Mg2Cd2SnSiO8 (space group Imm2) by SevenNet-0 (machine-learned potential) => isotropic shear modulus μ (Hill approximation) 37.95 GPa, Young's modulus E in the Hill approximation 103.7 GPa, highest Γ-point phonon frequency of the simulation cell 731.3 1/cm, formation energy referenced to the F-43m phases of Mg4SnSiO8 and Cd4SnSiO8 32.60 meV/atom
ordered PtGe0.5Si0.5 (space group P2_1/m) by MACE-MPA-0 (machine-learned potential) => isotropic shear modulus μ (Hill approximation) 56.24 GPa, Young's modulus E in the Hill approximation 152.1 GPa, VRH Poisson's ratio 0.352, polycrystalline longitudinal sound velocity 4.388 km/s, transverse acoustic velocity v_T in polycrystalline form 2.098 km/s, elastic Debye temperature θ_D 279.1 K
YSc2N3 (space group Immm) by PBEsol => isotropic shear modulus μ (Hill approximation) 145.3 GPa, Young's modulus E in the Hill approximation 349.0 GPa
Mg2CdZn3Se6 (space group P31m) by PET-OMat-S (machine-learned potential) => isotropic shear modulus μ (Hill approximation) 19.66 GPa, Young's modulus E in the Hill approximation 51.99 GPa, highest Γ-point phonon frequency of the simulation cell 287.1 1/cm, formation energy referenced to the P3m1 phases of MgZnSe2 and CdZnSe2 -0.655 meV/atom
MgNiF4 (space group Cmmm) by PBE => isotropic shear modulus μ (Hill approximation) 43.78 GPa, Young's modulus E in the Hill approximation 114.3 GPa, largest on-site spin moment 1.679 Bohr magnetons
Hf2V2TiN5 (space group Immm) by PET-OMat-S (machine-learned potential) => isotropic shear modulus μ (Hill approximation) 134.7 GPa, Young's modulus E in the Hill approximation 340.0 GPa, highest Γ-point phonon frequency of the simulation cell 588.5 1/cm, VRH Poisson's ratio 0.263, polycrystalline longitudinal sound velocity 6.706 km/s, transverse acoustic velocity v_T in polycrystalline form 3.805 km/s
Co3ZnSi5 (space group P3m1) by SevenNet-0 (machine-learned potential) => isotropic shear modulus μ (Hill approximation) 10.10 GPa, Young's modulus E in the Hill approximation 29.63 GPa, elastic stiffness c11 176.1 GPa, elastic stiffness c12 155.1 GPa, elastic stiffness c13 129.3 GPa, elastic stiffness c33 174.3 GPa
CdZnO2 (space group Pmc21) by SevenNet-l3i5 (machine-learned potential) => isotropic shear modulus μ (Hill approximation) 26.72 GPa, Young's modulus E in the Hill approximation 74.28 GPa